Calculated properties

| compound | space group | method | remark | result |
|---|---|---|---|---|
| La2NiPdAs2 | #187 | r²SCAN | metallic, and in good metals electrons carry most of the heat | bulk/shear modulus ratio 2.44; longitudinal wave velocity 4.52 km s⁻¹; transverse speed of sound 2.33 km s⁻¹; Debye velocity 2.61 km s⁻¹; Debye characteristic temperature 279 K; κph,min 0.66 W/mK |
| Rh2PtZn8 | Immm | r²SCAN | - | abs. cross section per particle volume (small sphere in water, 400–700 nm) 22 μm²/μm³; abs. cross section per particle volume (small sphere in water, 700–1350 nm) 5.4 μm²/μm³ |